La3SbI3 (space group I4132) | r2SCAN+rVV10 | imaginary part of the interband dielectric function at 3 eV: 2.6 | imaginary part of the interband dielectric function at 5 eV: 3.9
Y₅Rh₂Sn (space group I4/mcm) | DFT-r2SCAN | imaginary part of the interband dielectric function at 0.5 eV: 62 | imaginary part of the interband dielectric function at 0.75 eV: 43 | imaginary part of the interband dielectric function at 1 eV: 29 | imaginary part of the interband dielectric function at 1.25 eV: 23 | imaginary part of the interband dielectric function at 1.5 eV: 20 | imaginary part of the interband dielectric function at 2 eV: 17
Nb2GaB (space group P63/mmc) | DFT-r2SCAN | imaginary part of the interband dielectric function at 0.5 eV: 33 | imaginary part of the interband dielectric function at 0.75 eV: 31 | imaginary part of the interband dielectric function at 1 eV: 28 | imaginary part of the interband dielectric function at 1.25 eV: 25 | imaginary part of the interband dielectric function at 1.5 eV: 21 | imaginary part of the interband dielectric function at 2 eV: 17
Pd₆PtAu₅ (space group Immm) | DFT-r2SCAN | imaginary part of the interband dielectric function at 3 eV: 11 | imaginary part of the interband dielectric function at 5 eV: 4.9
MgV3Ru4 (space group P4/mmm) | DFT-r2SCAN | imaginary part of the interband dielectric function at 0.5 eV: 47 | imaginary part of the interband dielectric function at 0.75 eV: 43 | imaginary part of the interband dielectric function at 1 eV: 38 | imaginary part of the interband dielectric function at 1.25 eV: 32 | imaginary part of the interband dielectric function at 1.5 eV: 38 | imaginary part of the interband dielectric function at 2 eV: 50
NiCuZnGa (space group F-43m) | DFT-r2SCAN | imaginary part of the interband dielectric function at 3 eV: 17 | imaginary part of the interband dielectric function at 5 eV: 14
Y₄CuZn₂Al (space group R-3m) | DFT-r2SCAN | imaginary part of the interband dielectric function at 3 eV: 14 | imaginary part of the interband dielectric function at 5 eV: 5.6
Y₂Zn₅Ga (space group Cmcm) | DFT-r2SCAN | imaginary part of the interband dielectric function at 3 eV: 13 | imaginary part of the interband dielectric function at 5 eV: 7.9